Calculations on Rh2O3 (space group R-3c) with HSE yield a calculated minimum direct band gap of 2.677 eV. Measurements on Rh2O3 (III, Pbca) find a band gap of 1.2 eV.
Calculations on Nb₅HfC₃N₃ (space group Cm, no. 8) with WC (remark: doubtful: it includes the strain energy of another functional's geometry) yield an enthalpy of formation of -1.01 eV per atom.
With LDA, we obtain for chromic anhydride (CrO₃) (space group Ama2, no. 40) (+1.6% biaxial strain in the (010) plane) (remark: doubtful) a me* of 5.44 m_0.
With LDA (VWN), we obtain for InScN₂ (space group I4₁/amd, no. 141) a calculated minimum direct band gap of 1.750 eV.
With r²SCAN, we obtain for Ba2AlTaO6 (space group Fm-3m) an enthalpy of formation of -3.34 eV per atom.
With LAK, we obtain for face-centered cubic cobalt metal a net spin moment of 1.89 μB per atom. Experimentally, it has a saturation moment per atom of 1.753 μB (fcc, 0 K).
Calculations on BiNaTe₂ (space group R-3m, no. 166) with SevenNet-0 (machine-learned potential) yield a modulus of rigidity (Hill average) of 13.12 GPa, an aggregate Young's modulus Y (VRH) of 33.81 GPa, an elastic constant C11 of 45.48 GPa, an elastic constant C12 of 15.48 GPa, an elastic constant C13 of 19.21 GPa and an elastic constant C33 of 41.23 GPa.
With GGA-PBEsol, we obtain for Tl₃ClBr₂ (space group P-6m2, no. 187) (remark: without LO-TO splitting) a highest Γ-point phonon frequency of 143 cm⁻¹.